Calculated properties

We ran rVV10 on MgCd2Cl6 (C2/m) and found that its bulk elastic modulus is 25 GPa. We ran r2SCAN meta-GGA on ScTiNO2 (Imma) (remark: doubtful: the gap is so narrow that the bands may be inverted) and found that its electron effective mass m* is 0.36 mₑ. When C$_{10}$H$_4$O$_2$Se$_4$ (P$\bar{1}$) is calculated with rVV10 (remark: doubtful: the cell isn't fully relaxed), the harmonic mean of the directional hole effective masses is 2.447 mₑ. We ran r2SCAN meta-GGA on a 2D slab of PtO$_2$ and found that its CBM depth below vacuum is 5.31 eV.